Calculated properties

solid C16H41N3Si3 (SMILES CC(C)N=C(N(C(C)C)[Si](C)(C)C)N([Si](C)(C)C)[Si](C)(C)C), 2 formula units per primitive cell of the P-1 molecular crystal by rev-vdW-DF2 → mean r(Si–N) 1.782 Å, mean r(Si–C) 1.883 Å, closest approach of hydrogen atoms in different molecules 2.20 Å, intermolecular d<sub>min</sub>(C···H) 2.90 Å, closest approach of carbon atoms in different molecules 3.69 Å